Computed values

| Crystal | System | Functional | Remark | Result |
|---|---|---|---|---|
| the gas-phase reaction Hf2Br8 → 2 HfBr4 | - | PBE0-D3(BJ) | not checked against measurements | dissociation enthalpy at 298 K 27.9 kJ/mol; reaction entropy at 298 K and 1 bar 151 J/(mol K) |
| gaseous Ta(SH)⁻ | quartet, anion of: (sulfanyl)tantalum | ωB97X-D3(BJ) | - | harmonic wavenumber (mode 1 of 3 in ascending order) 294 cm-1; harmonic wavenumber (mode 2 of 3 in ascending order) 470 cm-1; harmonic wavenumber (mode 3 of 3 in ascending order) 2642 cm-1 |
| In-Ga-Zn oxide (amorphous, 1:2:1 metal atomic ratio) | O atom (bonded to 1 Ga and 2 Zn; 3.55 Å from the defect) at interstitial H (charge +1; as a hydroxyl; nearest metals Zn at 2.4 Å, In at 2.6 Å, In at 2.6 Å, Ga at 2.9 Å and Ga at 3.0 Å) | HSE06 on r²SCAN geometries | such values missed their lab check; a learned potential made the glass | quadrupole coupling C_Q of ¹⁷O 5.35 MHz |
| Cl at the Σ9 (221)[1-10] symmetric tilt grain boundary in fcc Cu | substituting for Cu, 1.3 solute atoms per nm² | PBEsol + Landauer transport | the same calculation in r2SCAN missed its lab check on pure metals' clean boundaries | specific resistance added to the clean boundary's 0.184 fΩ m²; specific resistance 0.429 fΩ m²; mean electron reflection probability 32.8 %; Landauer conductance per area 0.7655 ×10¹⁵ S/m² |
| monoclinic hafnium(IV) oxide | Sn_Hf-H_i complex, charge 0, spin 1/2, about C1 symmetry, nucleus: O with 2 Hf at 2.02 to 2.10 Å and 1 Sn at 2.05 Å, 2.05 Å from the atom with the most spin | r²SCAN on HSE06 geometries | this charge is never the stable one | quadrupole coupling eQVzz/h of ¹⁷O -2.11 MHz; net spin on the atom (in its Voronoi cell) 0.068 electrons |
| Cl substituting for Ni at the metastable form of the coincidence interface of Si-terminated NiSi2(111) with O-terminated α-quartz SiO2(0001) | preferred site, area per solute 0.88 nm², surface cell ratio 7:4, relative rotation 19.1°, residual SiO2 strain 2.4% / 2.4% | r2SCAN | an idealized interface, with no sites tried inside the SiO2; the partner has distorted; the clean interface may be only metastable; a lower, rearranged form isn't counted | shortest Cl-Si distance from the solute 2.09 Å; Bader charge of the Cl solute -0.78 e; Voronoi volume of the Cl solute 23.5 Å³ |
| rhombohedral perovskite lanthanum aluminium oxide | nitrogen interstitial migration, path: the lowest for long-range travel, charge -1 | r2SCAN | rough, as the host's stress is far from linear; a rival form or path lies close; it may have changed its form; not checked against measurements | migration barrier at +1% strain under uniaxial stress along [100] in the most favourable orientation 1.175 eV |
| polar o-Hf0.5Zr0.5O2 with 18.8% of the cations replaced by Yb and 4.69% of the O sites left vacant as compensation | zero external stress, random alloy modelled by one Hf13Zr13Yb6O61 SQS | HSE06 | not checked against measurements; the polar phase is strongly distorted | mean optical permittivity 4.35 |